| Crystal | Symmetry | Functional | Remark | E<sub>f</sub> [eV atom⁻¹] |
|---|---|---|---|---|
| MnCoP | P-62m | HSE06 | doubtful | -0.5 |
| Au<sub>4</sub>Ag<sub>2</sub>Bi<sub>3</sub> | C2/m | HSE06 | - | 0.1 |
| SnGe3S4 | Pmmm | r2SCAN | doubtful: it includes the strain energy of another functional's geometry | -0.2 |
| MgSc2O | R-3m | BEEF-vdW | - | -1.5 |